Task: estimate the DFT-PBEsol result for Ta4GeSi [I422].
Answer: bulk modulus B0 222 GPa

Q: What does PET-OMAD-S (machine-learned potential) give for ZrPdSi [P-6m2]?
A: The bulk modulus B0 is 150 GPa.

Task: estimate the DFT-PBEsol result for IrGa2 [P-62m].
Answer: bulk modulus B0 175 GPa

Task: estimate the DFT-HSE06 result for Ca4SbAs [P4/mmm].
Answer: bulk modulus B0 39 GPa

Q: What does HSE06+D3(BJ) give for LaSc2H3At6 [Cm]?
A: The bulk modulus B0 is 34 GPa.

Task: estimate the DFT-PBEsol result for Rb4KAgTe2H2 [I4/mmm].
Answer: bulk modulus B0 17 GPa

Q: What does MACE-MPA-0 (machine-learned potential) give for LaCo2GeP [I4mm]?
A: The bulk modulus B0 is 112 GPa.

Q: What does MACE-MPA-0 (machine-learned potential) give for Cd4SSeTe2 [P3m1]?
A: The bulk modulus B0 is 38 GPa.

Q: What does DFT-PBEsol give for Pt2CdCu [P4mm]?
A: The bulk modulus B0 is 183 GPa.

Task: estimate the DFT-HSE06 result for CoCu7 [Fm-3m] (remark: not the ground state; doubtful).
Answer: bulk modulus B0 127 GPa

Q: What does DFT-PBEsol give for Cs2IF [P4/mmm]?
A: The bulk modulus B0 is 12 GPa.

Task: estimate the HISS+SOC result for BaW2O6 [C2/m].
Answer: bulk modulus B0 112 GPa